We ran RPBE//r²SCAN+rVV10 on the reaction Ge2H6(g) → GeH3* + GeH3* (dissociative adsorption) at neighbouring atoms of two dimers in one row (bare Ge and bare Ge) on otherwise hydrogen-terminated Si(001) 2x1 surface (2.36 nm² supercell) (remark: not checked against measurements) and found that its precursor-state adsorption energy before reaction (negative = bound) is 0.13 eV and its energy change on going from the separated reactants to the product is -1.64 eV.
When the Sc_W defect in 2H-tungsten(IV) selenide is calculated with HSE06 (remark: not checked against measurements), the zero-phonon line for electron capture in charge state 0 is 1.10 eV, the relaxation energy E_rel (electron capture, initial charge 0) is 0.02 eV, the photoluminescence peak energy for radiative recombination of a conduction-band electron with the defect in charge state 0 is 1.08 eV and the FWHM at 300 K of the luminescence from electron capture by a centre of charge 0 is 0.08 eV.
When Si–O bond scission by water in the aqueous phase for silicon oxynitride modeled as the Si(NH2)3-OSiH3 cluster (associative mechanism in pure water, 3 extra explicit H2O, alternative to the lowest-energy path found) is calculated with PBE0-D3(BJ)/SMD//B3LYP-D4 (remark: this method missed its lab check), the activation free energy at 25 °C (largest rise from the reactants or any earlier minimum) is 82.2 kJ/mol.
We ran DD-r²SCAN on the Co_i defect in elemental silicon (most stable geometry for each charge state) (remark: the spin is unsure) and found that its (0/+1) defect level above the top of the valence band is 0.95 eV, its rate of change with pressure of E_T − E_V for the (+1/0) level is 13 meV/GPa and its shift per unit pressure of the (+1/0) trap depth measured from the conduction band edge, E_C − E_T is -30 meV/GPa. Measurements on Si (Fd-3m) find a defect level above the valence band of 0.31 eV (for Co, donor, assigned to interstitial Co, site assignment unconfirmed).
When atomic carbon adsorbed on the (0001) surface of hexagonal elemental ruthenium (P6_3/mmc) (C coordinated to 2 Ru at the edge and 2 Ru at the base of the A step (close-packed, square microfacet), unreconstructed stepped (01-19) surface, 10.5 Å mean terrace width, A/B steps alternating, 1 C every 8.1 Å along the step) is calculated with r²SCAN+rVV10 on rescaled PBEsol geometries (remark: not checked against measurements), the E − E(most stable terrace site) is -0.07 eV.
We ran HSE06 on oxygen-vacancy–hydrogen complex near the interface of an amorphous HfO2 film on amorphous InGaZn4O7 (in the amorphous InGaZn4O7, 1.8 Å away from interface 1) (remark: one site in one model; the passivant doesn't stay bonded at the defect; this method missed its lab check) and found that its isotropic hyperfine coupling constant A_iso of the 115In nucleus with the most spin density, charge state +2 is 4832.0 MHz.
We ran r²SCAN-D4//ωB97X-D3(BJ) on the gas-phase dissociation WCp(NO) → W(NO) + Cp (remark: not checked against measurements; a ground state's spin is unsure) and found that its 0 K bond dissociation energy is 4.11 eV.
When the reaction O-H* + MoCp2H2 → O-MoH(C5H5)2* + H2 (MoCp2H2 = bis(cyclopentadienyl)dihydridomolybdenum) at a full inhibitor layer of bis(dimethylamino)dimethylsilane (bound by SiMe2(NMe2)2 + H* → SiC4H12N* + C2H7N; 2.1 per nm²), less one molecule per cell, on amorphous SiO2 with 4.1 OH per nm² (1.45 nm² cell, gas at 10 Pa) is calculated with transition-state theory on r²SCAN+rVV10 (remark: not checked against measurements; a spectator ligand has slipped on or left its metal; includes a rearrangement of the surface; one patch of a glass that a learned potential made; the reference layer relaxed to a lower form; the slab has a lower form; with estimated vibrations), the k_B T² d ln k/dT for the reaction from the adsorbed state at 250 °C is 2.60 eV, the log10 of the forward prefactor in s⁻¹ at 250 °C, with the adsorbed state as the initial state is 12.7, the log10 of the rate constant from the adsorbed state in s⁻¹ at 250 °C is -12.4, the log10 of the back-reaction rate constant in s⁻¹ at 250 °C is -9.6 and the base-10 logarithm of the reactive sticking coefficient, 250 °C is -23.3.
We ran r²SCAN+rVV10 on Ga0.75Sc0.25N, layered hexagonal, buckling suppressed by constraint, Al dopant on 50% of cation sites (unstressed, disorder represented by a single Al24Sc12Ga12N48 quasirandom cell) and found that its effective coordination of N atoms is 4.4 and its mean N bond length is 2.005 Å.
When Al dissolved in cubic elemental tantalum (Im-3m) is calculated with r2SCAN (remark: this method missed its lab check on differences between solutes), the Q_vac (equilibrium, from the most stable site) is 3.72 eV.
When the reaction NH3* → NH2* + H* on Hf/N-terminated HfN(100) is calculated with rev-vdW-DF2 (remark: this method missed its lab check; the program warned about an electronic state), the forward activation barrier from the adsorbed reactant is 1.02 eV and the energy of the activated complex relative to the reactant in the gas phase is -0.05 eV.
When an In atom (bonded to 5 O; to 6 O without the defect; 3.68 Å from the defect) at an O vacancy holding two H (charge +2; as one H on metal and a hydroxyl; the missing O was bonded to 1 In, 1 Ga and 2 Zn; nearest metals Ga at 1.8 Å, In at 2.1 Å, Zn at 2.4 Å, Zn at 2.5 Å and In at 3.5 Å) in amorphous InGaZnO4 quenched at 270 K/ps is calculated with HSE06 on r²SCAN geometries (remark: such values missed their lab check, which had only other elements; a learned potential made the glass; the sign means little, as η is near 1), the QCC C_Q for In-115 is -223 MHz.